crystal	symmetry	method	volume [Å³/atom]
orthorhombic ordered Sc0.5Al0.5N	Pca2_1	DFT (LDA)	11